Simulation summary

According to r2SCAN, tetragonal Th2Al (I4/mcm) has a permittivity at 633 nm (ε1) of -18 and a permittivity at 633 nm (ε2) of 29.

At the r2SCAN level, monoclinic AgZn4Al5 (C2/m) shows a permittivity at 633 nm (ε1) of -22 and a permittivity at 633 nm (ε2) of 18.

According to r2SCAN, Sc4SbS2 (Cmcm) has a permittivity at 633 nm (ε1) of 0.03 and a permittivity at 633 nm (ε2) of 12.

At the r²SCAN+rVV10 level, La3RuI3 (P21/m) shows a permittivity at 633 nm (ε1) of 6.6 and a permittivity at 633 nm (ε2) of 4.6.

At the r2SCAN level, orthorhombic Y5CoAg2 (Pbam) shows a permittivity at 633 nm (ε1) of -4.0 and a permittivity at 633 nm (ε2) of 17.

According to r2SCAN, orthorhombic Sr5LaZn6 (Cmmm) has a permittivity at 633 nm (ε1) of -7.5 and a permittivity at 633 nm (ε2) of 14.

At the r2SCAN level, La3Pt4Ge2 (C2/m) shows a permittivity at 633 nm (ε1) of -5.2 and a permittivity at 633 nm (ε2) of 14.

According to r2SCAN, hexagonal PrAuIn (P-62m) has a permittivity at 633 nm (ε1) of 1.9 and a permittivity at 633 nm (ε2) of 24.

According to r2SCAN, hexagonal CaRh6P4 (P-6m2) has a permittivity at 633 nm (ε1) of 8.0 and a permittivity at 633 nm (ε2) of 21.

According to r2SCAN, monoclinic Hf3C2O (C2/m) has a permittivity at 633 nm (ε1) of -4.8 and a permittivity at 633 nm (ε2) of 7.8.

At the r2SCAN level, tetragonal TiNb3 (P4/mmm) shows a permittivity at 633 nm (ε1) of -6.0 and a permittivity at 633 nm (ε2) of 13.

According to r2SCAN, TaAlSi (Fdd2) has a permittivity at 633 nm (ε1) of 11 and a permittivity at 633 nm (ε2) of 22.

According to r2SCAN, tetragonal Fe2WAl (P4/mmm) has a permittivity at 633 nm (ε1) of 5.3 and a permittivity at 633 nm (ε2) of 18.

According to r2SCAN, CuIn2 (C2/c) has a permittivity at 633 nm (ε1) of -29 and a permittivity at 633 nm (ε2) of 30.

At the r2SCAN level, orthorhombic Ni5Ga3 (Cmmm) shows a permittivity at 633 nm (ε1) of -9.3 and a permittivity at 633 nm (ε2) of 17.

At the r2SCAN level, tetragonal ZrAg4 (I4/m) shows a permittivity at 633 nm (ε1) of -4.8 and a permittivity at 633 nm (ε2) of 20.

According to r2SCAN, La2NiPt6Ge (C2/m) has a permittivity at 633 nm (ε1) of -0.51 and a permittivity at 633 nm (ε2) of 26.

At the r2SCAN level, Mn2TiSb (Fm-3m) shows a permittivity at 633 nm (ε1) of 5.8 and a permittivity at 633 nm (ε2) of 27.

According to r2SCAN, monoclinic Sr3In4Ga2 (C2/m) has a permittivity at 633 nm (ε1) of 1.7 and a permittivity at 633 nm (ε2) of 28.

At the r²SCAN+rVV10 level, monoclinic ZrTaS4 (P2/m) shows a permittivity at 633 nm (ε1) of 9.2 and a permittivity at 633 nm (ε2) of 7.5.

According to r2SCAN, Ca4IrZn3 (Pmm2) has a permittivity at 633 nm (ε1) of -6.1 and a permittivity at 633 nm (ε2) of 12.

At the r2SCAN level, monoclinic La2Ni2Al3 (C2/m) shows a permittivity at 633 nm (ε1) of -0.09 and a permittivity at 633 nm (ε2) of 19.

At the r2SCAN level, CaLaAgGa (F-43m) shows a permittivity at 633 nm (ε1) of -0.03 and a permittivity at 633 nm (ε2) of 22.

At the r2SCAN level, hexagonal NbCoIr (P63/mmc) shows a permittivity at 633 nm (ε1) of 15 and a permittivity at 633 nm (ε2) of 35.

At the r²SCAN+rVV10 level, Y4AgTe2Se (P2/m) shows a permittivity at 633 nm (ε1) of 0.62 and a permittivity at 633 nm (ε2) of 7.5.

According to r2SCAN, tetragonal FePt4 (I4/m) has a permittivity at 633 nm (ε1) of -15 and a permittivity at 633 nm (ε2) of 34.

At the r2SCAN level, In2GaSn3 (C2/m) shows a permittivity at 633 nm (ε1) of -41 and a permittivity at 633 nm (ε2) of 16.

At the r2SCAN level, tetragonal LaPdCuGa2 (P4/nmm) shows a permittivity at 633 nm (ε1) of -9.6 and a permittivity at 633 nm (ε2) of 14.

According to r2SCAN, tetragonal UFe2Si2 (I4/mmm) has a permittivity at 633 nm (ε1) of 1.7 and a permittivity at 633 nm (ε2) of 18.

At the r2SCAN level, orthorhombic Ca8Cu3In4N5 (Immm) shows a permittivity at 633 nm (ε1) of 7.6 and a permittivity at 633 nm (ε2) of 15.

According to r2SCAN, rhombohedral CaIrZnGe (R3m) has a permittivity at 633 nm (ε1) of -6.4 and a permittivity at 633 nm (ε2) of 10.

According to r²SCAN+rVV10, Rb5PdAuO2 (P4/mmm) has a permittivity at 633 nm (ε1) of 1.2 and a permittivity at 633 nm (ε2) of 3.1.